DFT results

The band of the antisymmetric Mo-O stretch of O bonded to Mo and Rh (one mode per cell) at the reacting site after the step MoO2Cl2 → MoO2Cl* + Cl* on bare Rh(111) (1.0 nm² cell) was studied in DFT (PBEsol) (remark: the product may have lower forms), where its average interatomic distance in the bonds that stretch equals 1.765 Å.
An O atom (bonded to 3 In and 1 Ga; 3.21 Å from the defect) at interstitial H (charge +1; as a hydroxyl; nearest metals Ga at 2.4 Å, In at 2.6 Å, Ga at 2.7 Å, In at 2.7 Å and Ga at 2.8 Å) in amorphous indium-gallium oxide (2:1 In:Ga) was studied in LAK on r2SCAN geometries (remark: such values missed their lab check; a learned potential made the glass; the sign means little, as η is near 1), where its oxygen-17 quadrupolar coupling C_Q equals -1.62 MHz.
Substitutional Ru on the Zr site in baddeleyite (O2Zr) (charge -1, spin 1/2, about C1 symmetry, nucleus: Zr with 7 O at 2.05 to 2.29 Å, 3.33 Å from the atom with the most spin) was studied in PBEsol on HSE06 geometries (remark: hardly checked against measurements for such a metal; the isotropic part is numerically unsure by about 3 MHz; the isotropic part lacks core polarization), where its ⁹¹Zr isotropic hyperfine coupling constant equals -10.9 MHz.
Substitutional W on the Al site in α-Al2O3 (N↑ − N↓ equivalent to 1 μB at q = +2 and 2 μB at q = +1) was studied in HSE06 hybrid DFT (remark: a lower state was found), where its mass-weighted atomic displacement between the relaxed +2 and +1 charge states equals 1.11 amu^½ Å and its maximum ionic displacement between the +2 and +1 charge states equals 0.12 Å.
The 13 non-hydroxyl O atoms (those within 4 Å of the defect) at interstitial H (charge +1; as a hydroxyl; nearest metals Zn at 2.5 Å, In at 2.6 Å, In at 2.6 Å, In at 3.0 Å and Zn at 3.2 Å) in amorphous indium-zinc oxide (5:1 In:Zn) was studied in r2SCAN meta-GGA (remark: not checked against measurements; a learned potential made the glass; without the cell's charged background, about 0.2 eV higher per unit of positive charge), where its mean initial-state O 1s core-level shift (CLS) in binding energy vs. the same atoms without the defect equals 0.07 eV.
A C atom (in C4H13N2OZr; bonded to 3 H and N; one of 4 alike) of the adsorbed product of the step O-Zr(NMe2)3* + H2O → O-Zr(NMe2)2(OH)* + HNMe2 (earlier: Zr(NMe2)4 binds at O-H and loses NMe2 as HNMe2) on am-InGaZnO4 with a surface OH concentration of 6.9 per nm² (at a coverage of 0.86/nm²) was studied in PBEsol ΔSCF on r2SCAN+rVV10 geometries (remark: not checked against measurements; one small patch, and a learned potential made the glass; the surface is metastable, as it has a lower form; the product may have lower forms), where its C 1s CLS relative to gas-phase Zr(NMe2)4 reference (C bonded to 3 H and N, mean over 8 atoms) equals -0.35 eV.
wurtzite Zn0.67Mg0.33O with Ga on 4.17% of the cation sites and compensating vacancies on 2.08% of the cation sites (stress-free, one quasi-random Zn29Mg16Ga2O48 cell, uniform polarization reversal through the layered hexagonal structure) was studied in DFT (PBEsol) (remark: the same calculation in r2SCAN+rVV10 missed its lab check; real films switch at far lower fields), where its ideal coercive field from the steepest point of the switching energy profile, forward equals 10.8 MV/cm and its intrinsic coercive field for backward switching, from the steepest slope of the energy path equals 9.8 MV/cm.
Within r2SCAN+rVV10, the band of the O-H stretch of weakly hydrogen-bonded OH bonded to Si (the lower in wavenumber of 2 such; one mode per cell) at the reacting site before the step Ge-O-H* + HfCl4 → Ge-O-HfCl3* + HCl (earlier: GeCl4 binds at O-H and loses Cl as HCl, then H2O replaces the grafted group's Cl with OH, releasing HCl (three times)) on (101) surface of α-cristobalite SiO2 with 4.9 Q³ silanols/nm² (in-plane cell area of 1.6 nm²) (remark: such values missed their lab check in r2SCAN+rVV10) is found to have a harmonic frequency ω of 3694 cm^-1 and a ν̃_harm with H replaced by ²H of 2691 cm^-1.